B31 nickel monosilicide, diffusion of the Ru_Ni-v_Ni complex, path: the lowest for long-range travel along one line by r²SCAN (remark: a rival form or path lies close; not checked against measurements) → lowest principal value of the saddle's elastic dipole less the ground state's orientation average (positive if it expands the crystal) -1.7 eV, middle principal value of the saddle's elastic dipole less the ground state's orientation average (positive if it expands the crystal) 3.8 eV, highest principal value of the saddle's elastic dipole less the ground state's orientation average (positive if it expands the crystal) 5.7 eV
hafnon (hafnium orthosilicate), diffusion of the Cl_O-v_O complex, path: the lowest for long-range travel, charge +3 by HSE06 (remark: a rival form or path lies close; not checked against measurements) → lowest principal value of the saddle's elastic dipole less the ground state's orientation average (positive if it expands the crystal) -9.7 eV, middle principal value of the saddle's elastic dipole less the ground state's orientation average (positive if it expands the crystal) 8.5 eV, highest principal value of the saddle's elastic dipole less the ground state's orientation average (positive if it expands the crystal) 18.1 eV
monoclinic hafnium dioxide [P21/c], copper diffusing interstitially, path: the lowest for long-range travel within one plane, charge +1 by PBEsol (remark: not checked against measurements) → lowest principal value of the saddle's elastic dipole less the ground state's orientation average (positive if it expands the crystal) -2.2 eV, middle principal value of the saddle's elastic dipole less the ground state's orientation average (positive if it expands the crystal) 13.4 eV, highest principal value of the saddle's elastic dipole less the ground state's orientation average (positive if it expands the crystal) 17.3 eV
rock-salt zirconium mononitride, carbon diffusing interstitially, path: the lowest for long-range travel by RPBE (remark: not checked against measurements) → lowest principal value of the saddle's elastic dipole less the ground state's orientation average (positive if it expands the crystal) -1.5 eV, middle principal value of the saddle's elastic dipole less the ground state's orientation average (positive if it expands the crystal) 2.7 eV, highest principal value of the saddle's elastic dipole less the ground state's orientation average (positive if it expands the crystal) 2.7 eV
GaN (gallium(III) nitride), potassium diffusing interstitially, path: the lowest for long-range travel within one plane, charge +1 by PBEsol (remark: not checked against measurements) → lowest principal value of the saddle's elastic dipole less the ground state's orientation average (positive if it expands the crystal) -7.1 eV, middle principal value of the saddle's elastic dipole less the ground state's orientation average (positive if it expands the crystal) 2.7 eV, highest principal value of the saddle's elastic dipole less the ground state's orientation average (positive if it expands the crystal) 4.0 eV
rhombohedral LaAlO3 [R-3c], N migration by the interstitial mechanism, path: the lowest for long-range travel, charge -1 by r²SCAN (remark: rough, as the host's stress is far from linear; a rival form or path lies close; not checked against measurements) → lowest principal value of the saddle's elastic dipole less the ground state's orientation average (positive if it expands the crystal) -9.1 eV, middle principal value of the saddle's elastic dipole less the ground state's orientation average (positive if it expands the crystal) 4.5 eV, highest principal value of the saddle's elastic dipole less the ground state's orientation average (positive if it expands the crystal) 10.9 eV
hcp titanium, diffusion of the Mo_Ti-v_Ti complex, path: the lowest for long-range travel by RPBE (remark: a rival form or path lies close; the same calculation in PBEsol missed its lab check) → lowest principal value of the saddle's elastic dipole less the ground state's orientation average (positive if it expands the crystal) -2.9 eV, middle principal value of the saddle's elastic dipole less the ground state's orientation average (positive if it expands the crystal) -2.3 eV, highest principal value of the saddle's elastic dipole less the ground state's orientation average (positive if it expands the crystal) 2.1 eV
CaF2-type cobalt disilicide, diffusion of the W_Co-v_Co complex, path: the lowest for long-range travel by RPBE (remark: not checked against measurements) → lowest principal value of the saddle's elastic dipole less the ground state's orientation average (positive if it expands the crystal) -1.6 eV, middle principal value of the saddle's elastic dipole less the ground state's orientation average (positive if it expands the crystal) 7.6 eV, highest principal value of the saddle's elastic dipole less the ground state's orientation average (positive if it expands the crystal) 11.7 eV
Ta (tantalum metal) [Im-3m], diffusion of the Ni_Ta-v_Ta complex, path: the lowest for long-range travel by r²SCAN (remark: the same calculation in PBEsol missed its lab check) → lowest principal value of the saddle's elastic dipole less the ground state's orientation average (positive if it expands the crystal) 1.9 eV, middle principal value of the saddle's elastic dipole less the ground state's orientation average (positive if it expands the crystal) 1.9 eV, highest principal value of the saddle's elastic dipole less the ground state's orientation average (positive if it expands the crystal) 5.8 eV
GaP (gallium(III) phosphide), diffusion of the Ti_Ga-v_Ga complex, path: the lowest for long-range travel, charge -2 by r²SCAN (remark: not checked against measurements) → lowest principal value of the saddle's elastic dipole less the ground state's orientation average (positive if it expands the crystal) -4.1 eV, middle principal value of the saddle's elastic dipole less the ground state's orientation average (positive if it expands the crystal) -0.5 eV, highest principal value of the saddle's elastic dipole less the ground state's orientation average (positive if it expands the crystal) 5.3 eV
wurtzite AlN [P63mc], Co migration by the interstitial mechanism, path: the lowest for long-range travel within one plane, charge +1 by PBEsol (remark: the supercell may bias an open shell's anisotropy; not checked against measurements) → lowest principal value of the saddle's elastic dipole less the ground state's orientation average (positive if it expands the crystal) 3.0 eV, middle principal value of the saddle's elastic dipole less the ground state's orientation average (positive if it expands the crystal) 3.6 eV, highest principal value of the saddle's elastic dipole less the ground state's orientation average (positive if it expands the crystal) 17.4 eV
C54 titanium disilicide [Fddd], helium diffusing interstitially, path: the lowest for long-range travel by RPBE (remark: a rival form or path lies close; not checked against measurements) → lowest principal value of the saddle's elastic dipole less the ground state's orientation average (positive if it expands the crystal) -2.8 eV, middle principal value of the saddle's elastic dipole less the ground state's orientation average (positive if it expands the crystal) 1.6 eV, highest principal value of the saddle's elastic dipole less the ground state's orientation average (positive if it expands the crystal) 4.9 eV